[r²SCAN] Sc2Zr2Co2In5 (P2/m): electronic density of states at the Fermi level N(E_F) = 0.53 per eV per atom
[r2SCAN+U] Mn₃SbO₈ (#186): magnetic moment at the Mn site = 2.97 μB
[r2SCAN shifted to the HSE06 gap] RbKTeO₃ (#147): long-wavelength index of refraction = 1.72, electronic dielectric constant = 2.94, index of refraction n for 589 nm light = 1.75, zero-frequency electronic birefringence Δn(0) = 0.092, Δn(589 nm) = 0.104, Abbe value = 30
[r²SCAN] La₂Y₄Ge₃O₂ (#139): ρλ along the worst axis = 66.5 ×10⁻¹⁶ Ω m², degree of transport spin polarisation = 24 %
[r2SCAN+rVV10] BiSb (#10): width of the photon-energy range with hyperbolic dispersion = 0.00 eV, absorptive part ε_2 of the interband dielectric function averaged from 800 to 2500 nm = 60
[r²SCAN] YMnRuC₂ (#119): calculated VBM–CBM gap = 0.00 eV
[HSE06] NaTaSeS (P63mc): calculated VBM–CBM gap = 0.96 eV
[HSE06] MgHg₂F₆ (#136): calculated direct band gap = 3.87 eV, bandgap calculated with spin–orbit coupling (SOC) = 3.48 eV, calculated minimum direct band gap with spin-orbit coupling = 3.67 eV
[r²SCAN] Nb₅Mo₄ (#139): spectral reflectance R(λ) at 450 nm = 61 %, spectral reflectance R(λ) at 550 nm = 58 %, spectral reflectance R(λ) at 633 nm = 59 %, spectral reflectance R(λ) at 650 nm = 60 %
[r2SCAN+U+rVV10] RbMgFe₂Br₈ (#1): mean Bader atomic volume of rubidium = 30.6 Å3, mean Bader atomic volume of magnesium = 6.0 Å3, mean Bader atomic volume of iron = 13.4 Å3, mean Bader atomic volume of bromine = 37.2 Å3
[r²SCAN] Sc2TaFe (Imm2): net magnetization = 0.00 μ_B/atom
[r²SCAN] BaEr₄Si₅O₁₇ (#11): compression modulus = 126 GPa
[HSE06] Li₃Sm₂TmSe₆ (#12) (remark: 4f levels left out): calculated direct band gap = 2.84 eV
[r²SCAN] Zr₆CoPd₂ (#189): Drude plasma frequency = 2.94 eV, rms electron group velocity at E_F = 2.92 ×10⁵ m/s, ρλ = 17.8 ×10⁻¹⁶ Ω m², minimum unscreened plasma frequency = 2.17 eV, largest principal plasma frequency = 4.08 eV, ρλ along the most favorable axis = 9.63 ×10⁻¹⁶ Ω m²
[r²SCAN] LaPd₅Au₂ (#139): spectral reflectance R(λ) at 450 nm = 51 %, spectral reflectance R(λ) at 550 nm = 55 %, spectral reflectance R(λ) at 633 nm = 58 %, spectral reflectance R(λ) at 650 nm = 58 %
[r2SCAN shifted to the HSE06 gap] SiO₂ (#140): long-wavelength index of refraction = 1.38, electronic dielectric constant = 1.91, index of refraction n for 589 nm light = 1.39, zero-frequency electronic birefringence Δn(0) = 0.001, Δn(589 nm) = 0.001, Abbe value = 87; vs lab value: SiO2 (amorphous): refractive index = 1.46 (glass); SiO2 (phase not stated): electronic permittivity = 2.37, size of the birefringence = 0.009
[r²SCAN] SrPd₉Ga₂ (#141): absolute value of the nuclear quadrupole coupling constant of gallium = 21.6 MHz, Ga NQR frequency ν_NQR (highest line) = 10.8 MHz
[r²SCAN] AcPaPt₂Ge₂ (#164): spectral reflectance R(λ) at 450 nm = 41 %, spectral reflectance R(λ) at 550 nm = 46 %, spectral reflectance R(λ) at 633 nm = 53 %, spectral reflectance R(λ) at 650 nm = 52 %
[r²SCAN] LaBiO₃ (#62): shear modulus μ = 37.2 GPa, elastic modulus = 98.5 GPa, negative ratio of transverse to axial strain = 0.32, ρ_calc = 7.64 g/cm^3, bulk modulus of elasticity = 91.5 GPa, Ranganathan–Ostoja-Starzewski anisotropy index = 0.55
[r²SCAN] Ta14WRu (Cmmm): elastic constant C11 = 321 GPa, elastic constant C12 = 165 GPa, elastic constant C13 = 162 GPa, elastic constant C22 = 311 GPa, elastic constant C23 = 168 GPa, elastic constant C33 = 322 GPa
[r²SCAN] CoAuS₂ (#166): mean Bader atomic volume of gold = 23.4 Å3, mean Bader atomic volume of cobalt = 9.0 Å3, mean Bader atomic volume of sulfur = 17.5 Å3
[r²SCAN] Y₃GeSe₂ (#71): elastic constant C44 = 38.2 GPa, elastic constant C55 = 74.9 GPa, elastic constant C66 = 39.5 GPa
[r²SCAN] YAcGeO₅ (#15): volume per atom = 15.3 A^3/atom
[r²SCAN] SrSnIrO₆ (#163): O 2p orbital occupancy per atom = 4.9, centre of gravity of the occupied O 2p states with respect to the top of the valence band = -2.84 eV